First-principles data

ωB97M-V//r²SCAN+rVV10 gives the reaction Hf* + 4 F* + C2H6(g) → Hf vacancy + HfF3(C2H5)(g) + HF(g) at a top Hf atom (originally bonded to 6 F) on amorphous HfF4 (a-HfF4) (A = 1.39 nm² per surface cell) (remark: r2SCAN+rVV10 missed its lab check on which materials etch; one site of one small amorphous model) a net reaction energy per atom removed of 5.35 eV.

r²SCAN gives substitutional Co on the Si site in zinc-blende SiGe (atomically ordered alloy, net magnetization 1 μB/cell (q = 0), 2 μB/cell (q = -1)) (remark: may be a broken-symmetry spin state) a ΔQ (0/-1) of 1.72 amu^½ Å and a maximum displacement of any atom between the q = 0 and q = -1 geometries of 0.07 angstrom.

r²SCAN+rVV10 on rescaled rev-vdW-DF2 geometries predicts that a single In dopant replacing a host atom 3.7 Å under the Cu(110) surface (remark: the same calculation in rev-vdW-DF2 missed its lab check on pure metals) has a ΔE_sub (In from InH3(g) − 3/2 H2(g), Cu to Cu(s)) of -1.68 eV.

r²SCAN gives the C–Ga complex (C_i–Ga_Si) in diamond cubic Si (lowest-energy structure taken separately for each charge) a relaxation volume ΔV_rel of the 0 charge state of 10.8 Å^3, a minimum dE_f/dε over defect orientations for biaxial tensile strain in the (001) plane, charge state 0 of -158 meV/%, a biaxial strain coefficient of the defect formation energy ((001) plane, tensile positive), highest value over all orientations, charge state 0 of 68 meV/%, a minimum ∂E_form/∂ε over orientations, uniaxial tension along [110] with lateral relaxation, charge state 0 of -74 meV/% and a maximum ∂E_form/∂ε over orientations, uniaxial tension along [110] with lateral relaxation, charge state 0 of 98 meV/%.

LAK on r²SCAN geometries predicts that an O atom (bonded to 1 In and 2 Ga; 2.89 Å from the defect) at interstitial H (charge -1; as H on metal; nearest metals Ga at 1.8 Å, In at 1.8 Å, In at 2.9 Å, Ga at 3.0 Å and Ga at 3.3 Å) in amorphous ternary oxide containing indium and gallium in a mole ratio of 2 to 1 (remark: such values missed their lab check; a learned potential made the glass; usually not the lowest form at this charge) has a C_Q (e²qQ/h) of ¹⁷O of 5.71 MHz.

RPBE gives an N dangling bond (backed by two Al and one Ga) near the interface of Si3N4 on the polar faces of Al0.25Ga0.75N (0.8 Å into the Al0.25Ga0.75N from interface 2, the N face, (000-1), of Al0.25Ga0.75N against Si3N4, total charge 0, reaction: N• + H2 → N-H + H) (remark: one path at one site in one model; the released atom ends up bonded, not free; the H2 is bound to the site; no saddle lies above both ends; not checked against measurements) an energy at the top of the minimum-energy path relative to the unreacted neutral dangling bond and isolated H2 of 0.78 eV.

r²SCAN predicts that an O atom (bonded to 3 In and 1 Zn; 2.70 Å from the defect) at interstitial H (charge -1; as H on metal; nearest metals Zn at 1.7 Å, Zn at 1.8 Å, Zn at 1.9 Å, In at 3.3 Å and In at 3.3 Å) in amorphous oxide with a metal composition of In:Ga:Zn = 5:1:3 (remark: not checked against measurements; a learned potential made the glass; usually not the lowest form at this charge; without the cell's charged background, about 0.2 eV higher per unit of positive charge; with the core hole its sign may differ) has an initial-state O 1s core-level shift (CLS) from the mean O binding energy in the defect-free film of -0.41 eV and an O 1s binding energy shift in the initial-state approximation, relative to the same atom without the defect of -0.20 eV.

r²SCAN gives a Ga atom (neighbours O at 1.84, 1.84 and 1.86 Å; H at 1.63 Å; nearest metal In at 3.04 Å; 1.63 Å from the defect) at an O vacancy holding two H (charge 0; as two H on metals; the missing O was bonded to 2 In, 1 Ga and 1 Zn; nearest metals Ga at 1.7 Å, Zn at 2.1 Å, In at 2.5 Å, In at 2.8 Å and Ga at 2.9 Å) in amorphous InGaZnO4 of low density (5.53 g/cm³) (remark: not checked against measurements; a learned potential made the glass; with the core hole its sign may differ) an initial-state Ga 1s core-level shift (CLS) from the mean Ga binding energy in the defect-free film of 0.62 eV and a Ga 1s binding energy shift in the initial-state approximation, relative to the same atom without the defect of 0.35 eV.

r²SCAN+rVV10 gives the NO adsorption complex on clean Mo(110) (non-dissociative adsorption, θ = 0.89 nm⁻²) (remark: this method missed its lab check) an adsorption energy (negative if bound) of -3.96 eV.

transition-state theory on r²SCAN+rVV10 gives the reaction Si-H + HF → Si-F + H2 of one molecule with one Si-H bond in silicon (amorphous, hydrogenated, 10 at.% H, cell formula H12Si108) (for a typical Si–H bond of 1.5 Å, d(Si–H) = 1.50 Å and d(Si–Si) = 2.30, 2.30, 2.36 Å at the attacked Si, departing H coordinated to 1 Si) (remark: not checked against measurements; a learned potential made the glass; no tunnelling or back reaction) a decadic logarithm of the kinetic prefactor in s⁻¹ with the zero-point vibrational term at 25 °C of 13.0, a decadic logarithm of the rate coefficient in s⁻¹ for a molecule in the site neighbouring the bond at 400 °C of 0.2, a decadic logarithm of the kinetic prefactor in s⁻¹ with the zero-point vibrational term at 400 °C of 12.2, a decadic logarithm of the rate coefficient in s⁻¹ for a molecule in the site neighbouring the bond at 900 °C of 5.0 and a decadic logarithm of the kinetic prefactor in s⁻¹ with the zero-point vibrational term at 900 °C of 11.9.

scalar-relativistic MP2 gives the Ga + Tc system (two neutral atoms in free space) (lowest state identified, spin-unrestricted SCF) (remark: unlike r2SCAN's) a number of unpaired electrons (nα − nβ) at r = 0.3 Å of 0.00, a number of unpaired electrons (nα − nβ) at r = 0.45 Å of 0.00, a number of unpaired electrons (nα − nβ) at r = 1.3 Å of 0.00, a number of unpaired electrons (nα − nβ) at r = 1.5 Å of 2 and a number of unpaired electrons (nα − nβ) at r = 1.6 Å of 2.

HSE06 on r²SCAN geometries predicts that an H atom (neighbours Zn at 1.70 Å (which has 3 O), Ga at 1.82 Å (4 O), Zn at 2.09 Å (3 O); nearest O at 2.44 and 2.45 Å) at an O vacancy holding two H (charge 0; as two H on metals; the missing O was bonded to 2 Ga and 1 Zn; nearest metals Ga at 1.8 Å, Zn at 1.9 Å, Ga at 2.2 Å, Zn at 3.2 Å and Ga at 3.2 Å) in amorphous ternary oxide containing gallium and zinc in a mole ratio of 1 to 1 (remark: such values missed their lab check, which had only other elements; a learned potential made the glass) has a NQCC C_Q for ²H of -0.044 MHz and an electric-field-gradient (EFG) asymmetry η of 0.55.

rev-vdW-DF2 with HSE06 band edges gives Ti on Sn's site in rutile SnO2 [P42/mnm] (with the pure elements as reservoirs) (remark: not checked against measurements) a midgap formation energy of -4.07 eV and a most stable charge state with the Fermi level at midgap of 0.00 e.

detailed balance with unit sticking on rev-vdW-DF2 gives CH2CHOH adsorbed on Pt(111) (remark: this method missed its lab check on binding energies) a log10 of the desorption rate constant in s⁻¹ at 200 °C of 2.0, a log10 of the desorption rate constant in s⁻¹ at 300 °C of 4.7 and a log10 of the desorption rate constant in s⁻¹ at 400 °C of 6.5.

HSE gives a C interstitial in m-ZrO2 (charge -1, spin 1/2, about C1 symmetry, nucleus: O with 1 C at 1.40 Å and 3 Zr at 2.12 to 2.34 Å, 1.4 Å from the atom with the most spin) (remark: this charge is never the stable one) a ¹⁷O isotropic hyperfine coupling constant of -15.7 MHz, a ¹⁷O anisotropic hfi parameter (A∥ − a)/2 of -24.5 MHz, an e²qQ/h for ¹⁷O of -4.52 MHz, an EFG asymmetry (Vxx − Vyy)/Vzz of 0.21, a Voronoi atomic spin population ρ of 0.140 electrons and a Ns↑ − Ns↓ in the atom's PAW sphere of 0.003 electrons.

ωB97M-V//ωB97X-D3(BJ) gives the gas-phase dissociation MoF2(OH)⁺ → MoF2 + OH⁺ (remark: not checked against measurements) a dissociation energy (T = 0 K) of 8.71 eV.